Relaxed structures from a DFT study of As on O's site at the threading screw (c-type) dislocation in ZnO (P63mc)

They can include metastable forms and reference structures, such as a clean host or a free molecule. Learned potentials proposed many of the starting structures, and made any amorphous part.

The defect in the dipole's cell (AsO335Zn336, charge +1), relaxed in r2SCAN:
672
Lattice="17.7143 -19.567 2.6031 20.9673 19.567 -2.603 0 0 10.4225" pbc="T T T"
O 27.659 12.116 -1.492
O 18.031 12.139 -1.371
O 21.24 12.129 -1.251
O 24.455 12.131 -1.293
O 16.412 14.944 -1.324
O 22.857 14.947 -1.088
O 19.631 14.954 -1.122
Zn 14.751 10.261 -1.048
Zn 27.704 10.239 -0.916
Zn 16.385 7.496 -0.85
Zn 26.069 7.453 -0.781
Zn 17.994 10.258 -0.779
Zn 16.366 13.026 -0.827
O 21.249 17.75 -0.813
Zn 19.596 7.452 -0.666
Zn 21.226 10.245 -0.668
Zn 24.463 10.25 -0.715
Zn 26.103 13.038 -0.703
Zn 17.971 4.663 -0.58
Zn 22.837 7.45 -0.642
Zn 19.616 13.043 -0.621
Zn 22.857 13.04 -0.584
Zn 21.206 4.666 -0.48
Zn 24.454 4.654 -0.541
Zn 17.985 15.814 -0.482
Zn 21.244 15.824 -0.377
Zn 19.59 1.887 -0.237
Zn 22.814 1.888 -0.22
O 5.144 4.655 -0.116
Zn 1.914 0.897 0.101
Zn 5.142 0.889 0.093
O 32.441 1.903 0.117
O 8.312 4.788 0.079
Zn 14.572 -0.888 0.173
Zn 8.332 0.847 0.183
Zn 37.367 0.894 0.154
O 9.772 2.144 0.167
O 34.095 4.669 0.207
Zn 27.529 -0.857 0.254
Zn 34.147 0.847 0.287
O 9.997 7.477 0.417
Zn 16.335 -3.666 0.506
Zn 6.746 3.667 0.493
Zn 26.028 -3.675 0.553
O 11.65 4.665 0.601
O 11.602 10.286 0.574
O 30.978 -4.626 0.734
Zn 11.539 1.549 0.748
O 30.836 4.637 0.7
Zn 13.125 -3.593 0.846
O 13.215 7.489 0.789
Zn 30.604 -1.361 0.927
Zn 9.835 3.937 0.922
Zn 8.289 6.591 0.852
O 29.247 7.438 0.91
O 14.809 10.301 0.933
Zn 27.594 -6.581 0.95
Zn 29.139 -3.949 0.993
Zn 32.566 3.744 0.957
O 8.29 -4.623 1.085
O 29.306 1.813 1.132
O 13.442 2.008 1.073
O 14.828 4.711 1.138
O 16.42 7.488 1.128
O 27.638 10.235 1.063
Zn 11.57 -6.507 1.235
O 9.967 -1.722 1.202
O 27.608 4.641 1.178
Zn 11.541 6.541 1.217
O 26.018 7.445 1.196
O 18.019 10.289 1.198
O 16.414 13.113 1.15
Zn 31.111 1.204 1.297
Zn 30.922 6.505 1.344
O 19.603 7.447 1.312
O 22.817 7.443 1.337
O 21.222 10.266 1.309
O 24.429 10.271 1.264
O 26.05 13.084 1.279
Zn 9.957 -9.33 1.375
Zn 30.86 -6.504 1.366
O 5.116 -4.622 1.407
O 32.53 -1.849 1.388
O 17.979 4.621 1.4
O 24.423 4.616 1.441
Zn 13.138 9.355 1.395
O 19.63 13.09 1.356
O 22.836 13.082 1.393
Zn 9.982 -3.697 1.503
O 21.196 4.625 1.5
Zn 29.309 9.31 1.534
O 18.034 15.899 1.494
Zn 8.359 -6.518 1.61
O 6.731 -1.818 1.577
O 26.078 1.803 1.639
Zn 29.292 3.742 1.575
Zn 14.736 12.156 1.575
O 21.241 15.887 1.6
O 3.521 -1.818 1.746
O 16.337 1.775 1.661
O 19.571 1.813 1.743
Zn 13.143 3.836 1.655
Zn 27.682 6.539 1.709
Zn 14.749 6.598 1.658
Zn 16.361 9.361 1.716
Zn 27.677 12.075 1.748
Zn 32.435 -3.774 1.808
O 35.712 -1.802 1.755
O 22.818 1.816 1.759
Zn 26.062 9.316 1.803
Zn 17.961 6.527 1.906
Zn 24.444 6.522 1.95
Zn 19.592 9.326 1.899
Zn 22.835 9.322 1.931
Zn 17.982 12.138 1.861
Zn 24.465 12.12 1.94
Zn 16.361 14.931 1.883
Zn 6.775 -3.746 2.004
Zn 16.322 3.727 1.993
Zn 21.202 6.53 2.009
Zn 21.226 12.114 1.981
O 17.906 -0.993 2.072
O 21.175 -0.977 2.066
O 24.433 -0.979 2.103
O 1.914 0.972 2.083
O 5.162 0.979 2.081
O 37.362 0.975 2.133
Zn 26.068 3.735 2.052
Zn 19.619 14.902 2.115
Zn 22.859 14.901 2.145
Zn 3.526 -3.742 2.18
O 14.547 -1.05 2.204
O 27.652 -0.995 2.246
Zn 11.072 -0.641 2.25
O 8.375 1.011 2.183
Zn 19.565 3.738 2.177
Zn 22.813 3.739 2.192
Zn 8.28 -0.926 2.271
Zn 27.702 0.945 2.304
Zn 14.616 0.96 2.281
O 34.155 0.987 2.265
O 19.61 -14.913 2.434
O 19.567 -3.756 2.352
O 22.825 -3.75 2.378
Zn 5.15 -0.961 2.442
Zn 17.942 0.946 2.447
Zn 21.262 17.683 2.412
O 16.354 -14.916 2.535
O 21.202 -6.528 2.542
O 16.314 -3.759 2.484
O 26.088 -3.742 2.543
Zn 1.915 -0.956 2.499
Zn 34.064 -0.99 2.455
Zn 37.347 -0.962 2.516
Zn 21.189 0.952 2.48
Zn 24.452 0.96 2.461
O 6.767 3.758 2.484
O 17.978 -12.132 2.622
O 21.222 -12.118 2.592
O 19.591 -9.327 2.626
O 17.962 -6.535 2.594
O 24.455 -6.527 2.648
O 24.433 -12.071 2.714
O 16.356 -9.346 2.742
O 22.823 -9.303 2.663
O 11.55 1.121 2.687
O 14.737 -12.119 2.807
O 14.724 -6.584 2.801
O 13.077 -3.806 2.833
Zn 16.277 -1.811 2.837
Zn 19.544 -1.832 2.787
Zn 22.791 -1.825 2.812
Zn 3.54 1.828 2.808
O 8.356 6.576 2.828
O 26.076 -9.322 2.859
O 27.684 -6.542 2.925
O 29.314 -3.828 2.941
Zn 6.745 1.828 2.909
O 32.438 3.673 2.945
O 9.959 3.857 2.873
Zn 18.008 -15.882 3.016
Zn 21.232 -15.888 2.989
O 13.108 -9.335 3.008
Zn 26 -1.808 2.962
Zn 35.799 1.812 2.963
O 11.487 -12.135 3.126
Zn 17.965 -4.627 3.106
Zn 21.189 -4.624 3.05
Zn 24.421 -4.62 3.141
Zn 5.12 4.636 3.105
Zn 14.791 -15.899 3.192
Zn 19.613 -13.082 3.176
Zn 22.824 -13.081 3.223
Zn 19.594 -7.444 3.215
Zn 22.805 -7.423 3.247
O 11.496 -6.522 3.215
Zn 29.093 -1.918 3.249
As 31.106 -0.269 3.248
Zn 9.83 1.927 3.209
O 11.604 6.51 3.199
Zn 16.391 -13.081 3.281
Zn 18.001 -10.275 3.291
Zn 21.209 -10.259 3.255
Zn 16.394 -7.466 3.337
O 30.934 -6.446 3.349
Zn 14.773 -4.683 3.303
O 30.85 6.444 3.327
Zn 24.404 -10.225 3.38
O 9.891 -9.327 3.354
Zn 26.009 -7.446 3.442
Zn 13.193 -1.945 3.399
Zn 32.698 1.79 3.357
Zn 34.145 4.617 3.421
Zn 8.264 4.692 3.386
O 13.208 9.312 3.374
Zn 13.18 -13.052 3.54
Zn 14.782 -10.26 3.479
Zn 27.588 -4.656 3.463
O 9.776 -3.845 3.472
O 29.255 9.285 3.515
Zn 27.647 -10.222 3.643
Zn 13.172 -7.462 3.636
O 8.26 -6.557 3.59
O 13.138 3.59 3.622
O 29.141 3.729 3.574
O 14.784 6.472 3.632
Zn 9.929 7.461 3.635
O 14.816 12.137 3.553
O 27.617 6.531 3.688
O 16.405 9.307 3.693
O 27.643 12.093 3.726
Zn 11.562 -10.271 3.787
Zn 29.251 -7.407 3.768
Zn 11.552 -4.635 3.808
O 32.535 -3.582 3.794
O 26.03 9.316 3.78
Zn 11.539 10.272 3.809
O 18.022 12.133 3.838
Zn 30.903 4.568 3.911
Zn 11.479 4.655 3.854
O 17.99 6.478 3.884
O 24.416 6.491 3.929
O 19.615 9.306 3.877
O 22.83 9.311 3.909
O 24.452 12.139 3.918
O 16.428 14.969 3.859
Zn 9.958 -7.466 4.005
Zn 30.816 -4.59 4.002
O 6.695 -3.651 3.994
O 11.352 -1.373 3.964
O 16.358 3.651 3.971
O 25.996 3.672 4.04
O 21.204 6.495 3.987
Zn 13.121 7.457 4.038
O 21.237 12.128 3.96
Zn 29.318 7.424 4.131
O 19.636 14.946 4.096
O 22.863 14.949 4.124
O 3.486 -3.679 4.16
O 19.569 3.685 4.154
O 22.784 3.69 4.171
Zn 14.745 10.263 4.163
Zn 9.569 -2.148 4.338
O 8.198 -0.789 4.252
O 14.594 0.836 4.279
O 27.328 0.79 4.296
Zn 12.757 1.732 4.346
Zn 14.678 4.622 4.329
Zn 27.698 10.217 4.303
Zn 8.288 -4.771 4.37
O 5.088 -0.877 4.42
O 30.095 0.672 4.386
O 17.905 0.888 4.423
O 24.298 0.873 4.436
Zn 27.612 4.736 4.422
Zn 16.34 7.448 4.357
Zn 26.045 7.47 4.435
Zn 17.974 10.248 4.426
Zn 16.363 13.052 4.365
O 21.272 17.75 4.394
O 1.892 -0.887 4.477
O 37.365 -0.879 4.494
O 34.177 -0.847 4.468
O 21.131 0.892 4.456
Zn 28.728 2.089 4.455
Zn 19.571 7.449 4.542
Zn 21.213 10.244 4.543
Zn 24.453 10.259 4.497
Zn 26.099 13.046 4.51
Zn 5.125 -4.66 4.633
Zn 17.917 4.651 4.633
Zn 22.817 7.456 4.57
Zn 19.608 13.033 4.59
Zn 22.852 13.042 4.629
Zn 32.47 -1.824 4.684
Zn 21.168 4.671 4.73
Zn 24.407 4.672 4.673
Zn 17.991 15.805 4.736
O 16.333 -1.884 4.825
O 19.567 -1.882 4.767
O 22.813 -1.884 4.792
O 3.548 1.877 4.788
Zn 16.216 1.861 4.788
Zn 21.249 15.824 4.83
Zn 6.704 -1.874 4.903
O 26.075 -1.874 4.94
O 6.844 1.867 4.893
Zn 25.872 1.9 4.935
O 35.694 1.881 4.948
O 17.984 -15.815 4.997
O 21.234 -15.818 4.97
O 21.205 -4.655 5.03
Zn 3.509 -1.885 4.985
Zn 35.757 -1.898 4.953
Zn 19.509 1.885 4.963
Zn 22.725 1.893 4.989
O 17.953 -4.66 5.085
O 24.471 -4.653 5.124
O 10.172 1.891 5.141
O 5.17 4.647 5.087
O 14.731 -15.824 5.172
O 19.605 -13.037 5.155
O 22.843 -13.028 5.203
O 21.219 -10.236 5.233
O 19.591 -7.448 5.193
O 22.838 -7.432 5.226
O 29.292 -1.971 5.164
O 16.352 -13.04 5.26
O 17.985 -10.263 5.268
O 16.375 -7.503 5.314
O 14.785 -4.789 5.282
Zn 17.956 -0.89 5.295
Zn 21.184 -0.898 5.294
Zn 24.42 -0.889 5.339
Zn 1.924 0.902 5.315
Zn 5.181 0.893 5.31
O 32.478 1.965 5.325
Zn 18.031 -17.735 5.439
O 24.453 -10.221 5.356
O 26.081 -7.453 5.417
O 27.721 -4.678 5.43
O 13.325 -2.141 5.373
Zn 27.74 -0.869 5.412
Zn 14.768 -0.846 5.39
Zn 8.52 0.887 5.39
Zn 37.362 0.893 5.371
O 8.422 4.661 5.356
O 34.085 4.687 5.398
O 13.106 -13.061 5.518
O 14.727 -10.262 5.458
Zn 34.123 0.862 5.53
O 27.709 -10.235 5.622
O 13.099 -7.48 5.618
Zn 19.584 -3.683 5.585
Zn 22.82 -3.688 5.604
O 10.01 7.462 5.614
Zn 19.621 -14.936 5.667
O 29.343 -7.439 5.747
Zn 16.355 -3.669 5.696
Zn 6.762 3.667 5.725
Zn 16.397 -14.938 5.766
Zn 21.215 -12.115 5.824
O 11.495 -10.292 5.769
Zn 17.987 -6.489 5.821
Zn 21.203 -6.481 5.777
O 11.448 -4.662 5.805
Zn 26.054 -3.671 5.771
O 11.639 4.661 5.826
O 11.601 10.269 5.788
Zn 18.004 -12.137 5.857
Zn 19.601 -9.302 5.859
Zn 22.81 -9.283 5.9
Zn 24.431 -6.477 5.884
O 30.794 4.612 5.904
Zn 14.78 -12.139 6.036
Zn 24.405 -12.091 5.962
Zn 16.398 -9.348 5.979
O 9.883 -7.482 5.987
O 30.972 -4.61 5.975
Zn 11.56 -1.544 5.955
Zn 8.342 6.503 6.046
O 13.202 7.463 6.013
Zn 26.034 -9.306 6.091
Zn 14.809 -6.59 6.054
Zn 27.647 -6.507 6.147
Zn 13.265 -3.934 6.127
Zn 30.746 1.431 6.088
Zn 9.971 3.594 6.063
O 29.241 7.455 6.113
O 14.807 10.279 6.141
Zn 13.163 -9.345 6.239
Zn 29.243 -3.606 6.168
Zn 32.566 3.771 6.19
O 8.27 -4.705 6.344
O 9.655 -2.005 6.282
O 14.804 4.628 6.301
O 16.401 7.458 6.333
O 27.654 10.277 6.282
O 16.439 13.051 6.344
Zn 11.558 -12.16 6.361
Zn 11.558 -6.537 6.418
O 13.128 1.725 6.413
O 28.886 2.019 6.411
O 27.561 4.718 6.398
O 26.006 7.484 6.412
O 18.021 10.259 6.402
Zn 11.526 6.51 6.455
Zn 30.91 6.5 6.533
O 19.604 7.443 6.521
O 22.816 7.45 6.549
O 21.225 10.267 6.521
O 24.43 10.288 6.475
O 26.066 13.101 6.489
Zn 9.961 -9.348 6.585
Zn 30.848 -6.481 6.585
O 5.117 -4.613 6.613
O 17.974 4.629 6.616
Zn 13.138 9.333 6.604
O 19.635 13.082 6.568
O 22.845 13.088 6.606
O 32.539 -1.711 6.675
Zn 13.114 3.7 6.718
O 21.193 4.63 6.709
O 24.409 4.627 6.652
Zn 29.316 9.325 6.745
O 18.04 15.893 6.719
O 16.36 1.821 6.785
Zn 14.736 6.522 6.83
Zn 14.742 12.134 6.773
O 21.256 15.887 6.808
Zn 8.349 -6.593 6.86
Zn 9.957 -3.832 6.861
Zn 32.445 -3.728 6.937
O 6.763 -1.772 6.875
O 35.781 -1.819 6.944
O 19.56 1.821 6.945
O 25.97 1.796 6.91
Zn 29.24 3.863 6.91
Zn 27.668 6.6 6.946
Zn 16.357 9.333 6.917
O 3.533 -1.811 6.966
O 22.777 1.82 6.97
Zn 26.072 9.356 7.018
Zn 17.959 6.534 7.115
Zn 19.601 9.318 7.111
Zn 22.842 9.328 7.142
Zn 18.004 12.098 7.072
Zn 16.419 14.833 7.118
Zn 6.777 -3.724 7.205
Zn 16.319 3.749 7.216
Zn 21.204 6.532 7.22
Zn 24.445 6.532 7.163
Zn 21.238 12.115 7.192
Zn 24.482 12.137 7.151
O 17.937 -0.981 7.283
O 21.192 -0.977 7.278
O 24.454 -0.986 7.325
O 1.917 0.977 7.297
O 5.189 0.993 7.293
Zn 26.058 3.741 7.257
Zn 19.639 14.896 7.321
O 17.995 -17.685 7.419
Zn 3.532 -3.737 7.398
O 14.724 -1.01 7.39
O 8.549 1.049 7.422
O 37.336 0.978 7.354
Zn 19.564 3.743 7.382
Zn 22.807 3.743 7.405
Zn 22.88 14.909 7.355
O 27.814 -1.053 7.477
Zn 8.488 -0.96 7.497
Zn 12.024 0.645 7.461
Zn 14.814 0.927 7.481
Zn 27.626 0.92 7.509
O 34.062 1.015 7.522
O 19.619 -14.915 7.646
O 19.581 -3.755 7.565
O 22.833 -3.762 7.585
Zn 17.94 0.958 7.646
Zn 21.293 17.678 7.631
O 16.357 -14.912 7.745
O 16.332 -3.76 7.687
Zn 1.93 -0.951 7.716
Zn 37.393 -0.958 7.736
Zn 5.163 -0.945 7.669
Zn 34.24 -0.941 7.664
Zn 31.42 -0.61 7.688
Zn 24.375 0.946 7.704
Zn 21.161 0.951 7.696
O 6.782 3.757 7.704
O 17.983 -12.135 7.835
O 21.234 -12.127 7.804
O 19.597 -9.334 7.838
O 17.968 -6.544 7.802
O 21.21 -6.538 7.755
O 26.088 -3.762 7.753
O 24.473 -12.12 7.937
O 22.838 -9.324 7.877
O 24.458 -6.534 7.863
O 11.548 -1.119 7.894
O 14.736 -12.116 8.014
O 16.359 -9.349 7.956
O 14.742 -6.577 8.031
Zn 19.566 -1.832 8.002
Zn 22.806 -1.84 8.016
O 30.857 1.162 8.044
Zn 3.555 1.834 8.009
O 8.37 6.581 8.021
O 26.081 -9.335 8.067
O 27.697 -6.562 8.121
O 13.14 -3.856 8.078
Zn 16.357 -1.83 8.112
Zn 26.071 -1.82 8.093
Zn 6.822 1.811 8.056
O 10.02 3.806 8.051
Zn 18.01 -15.877 8.227
Zn 21.246 -15.884 8.199
O 13.105 -9.333 8.217
O 29.338 -3.766 8.161
Zn 35.765 1.838 8.161
O 32.495 3.808 8.169
O 11.481 -12.131 8.342
Zn 17.982 -4.637 8.306
Zn 21.2 -4.633 8.262
Zn 5.134 4.625 8.327
Zn 14.781 -15.882 8.386
Zn 19.619 -13.083 8.389
Zn 22.836 -13.09 8.438
Zn 19.601 -7.451 8.426
O 11.495 -6.506 8.4
Zn 24.426 -4.626 8.364
Zn 13.27 -1.925 8.414
O 11.602 6.522 8.435
Zn 16.391 -13.078 8.493
Zn 18.006 -10.278 8.505
Zn 21.216 -10.267 8.467
Zn 22.814 -7.44 8.457
Zn 32.599 1.909 8.55
Zn 8.326 4.682 8.522
O 30.852 6.489 8.516
Zn 24.423 -10.26 8.585
O 9.893 -9.304 8.565
Zn 16.409 -7.475 8.562
Zn 26.02 -7.454 8.64
O 30.926 -6.477 8.567
Zn 14.835 -4.69 8.59
Zn 27.626 -4.663 8.602
Zn 9.906 1.946 8.615
Zn 34.2 4.67 8.649
O 13.209 9.327 8.583
Zn 14.78 -10.258 8.691
Zn 29.169 -1.906 8.696
O 13.319 3.845 8.687
O 29.255 9.293 8.724
Zn 13.18 -13.045 8.753
Zn 13.17 -7.458 8.836
O 8.312 -6.464 8.834
O 9.96 -3.586 8.829
O 14.836 6.559 8.811
O 14.824 12.132 8.756
Zn 27.646 -10.245 8.852
O 32.625 -3.759 8.9
O 29.25 3.672 8.88
O 27.644 6.492 8.922
Zn 9.925 7.459 8.857
O 16.424 9.339 8.897
Zn 11.558 -10.265 9.002
Zn 29.245 -7.428 8.987
Zn 11.546 4.637 9.026
O 26.044 9.307 8.994
Zn 11.534 10.264 9.017
Zn 11.619 -4.65 9.059
Zn 30.955 4.636 9.135
O 18.011 6.488 9.097
O 24.434 6.48 9.141
O 19.626 9.307 9.09
O 22.838 9.306 9.12
Zn 9.976 -7.448 9.237
Zn 30.85 -4.606 9.164
O 6.733 -3.646 9.182
O 11.743 1.368 9.179
O 16.399 3.653 9.206
O 26.04 3.663 9.239
O 21.222 6.491 9.199
Zn 13.138 7.468 9.229
O 3.513 -3.678 9.375
O 31.002 -1.263 9.394
O 19.608 3.682 9.361
O 22.82 3.684 9.384
Zn 29.321 7.436 9.352
Zn 8.418 -4.613 9.536
O 8.5 -0.838 9.495
O 14.896 0.789 9.462
O 27.674 0.814 9.528
Zn 29.369 1.804 9.469
Zn 6.752 -7.433 9.557
Zn 10.348 -1.728 9.559
O 5.177 -0.89 9.645
O 34.219 -0.85 9.643
O 18.008 0.878 9.625
Zn 13.527 2.149 9.552
Zn 27.687 4.659 9.623
Zn 14.808 4.772 9.586
O 1.927 -0.897 9.694
O 37.387 -0.888 9.713
O 21.207 0.893 9.674
O 24.431 0.891 9.679
Zn 5.172 -4.64 9.846
Zn 32.746 -2.093 9.854
Zn 6.876 -1.856 10.003
O 19.535 -1.879 9.983
O 22.783 -1.886 9.996
O 3.526 1.878 9.99
O 6.762 1.881 10.044
O 16.246 -1.869 10.096
O 26.003 -1.897 10.082
Zn 16.393 1.875 10.112
Zn 26.087 1.877 10.072
O 35.704 1.883 10.139
O 17.99 -15.812 10.206
O 21.242 -15.812 10.178
O 21.184 -4.653 10.241
Zn 3.569 -1.88 10.188
Zn 35.797 -1.911 10.203
O 17.922 -4.651 10.289
O 24.441 -4.657 10.344
O 12.916 -1.891 10.345
O 14.743 -15.805 10.368
O 19.603 -13.032 10.366
O 22.841 -13.038 10.416
O 21.209 -10.238 10.444
O 19.572 -7.442 10.405
O 22.819 -7.437 10.435
O 16.357 -13.031 10.472
O 17.97 -10.244 10.482
O 16.335 -7.451 10.537
Zn 17.91 -0.893 10.512
Zn 21.158 -0.9 10.507
Zn 24.379 -0.894 10.541
Zn 18.024 -17.731 10.642
O 24.437 -10.237 10.56
O 26.041 -7.491 10.617
O 27.615 -4.783 10.58
O 14.672 -4.661 10.559
O 13.127 -13.017 10.73
O 14.728 -10.237 10.668
O 28.99 -2.149 10.661
O 27.703 -10.237 10.834
O 13.085 -7.462 10.815
Zn 19.563 -3.682 10.795
Zn 22.797 -3.686 10.82
Zn 19.628 -14.933 10.877
Zn 16.41 -14.93 10.977
Zn 21.217 -12.117 11.036
O 11.496 -10.266 10.98
O 29.327 -7.439 10.971
Zn 17.974 -6.477 11.039
Zn 21.19 -6.481 10.987
O 11.455 -4.659 11.031
Zn 18.006 -12.122 11.067
Zn 19.597 -9.297 11.071
Zn 22.804 -9.289 11.107
Zn 24.414 -6.486 11.09
Zn 24.412 -12.11 11.16
Zn 16.387 -9.306 11.189
O 9.893 -7.46 11.213
Zn 14.754 -6.501 11.249
Zn 14.799 -12.108 11.251
Zn 26.015 -9.335 11.303
Zn 13.165 -9.318 11.45
Zn 11.564 -12.135 11.566
O 17.995 -17.685 12.621
